When interstitial H near the interface of nitrided SiO2 on 4H-SiC(11-20) (2.3 Å into the amorphous SiO2 from interface 1, bonded to 1 N at charge +1, bonded to 1 Si at charge -1) is calculated with HSE06 (remark: one site in one model; its depth differs with its charge; this method missed its lab check), the E(+1/-1) − EV in terms of the 4H-SiC valence band edge is 2.75 eV, the depth of the +1/-1 charge transition level below the conduction band edge of 4H-SiC is 0.39 eV, the (+1/-1) charge transition level above the a-SiO2 VBM is 5.29 eV and the (+1/-1) charge transition level below the CBM of amorphous SiO2 is 2.18 eV.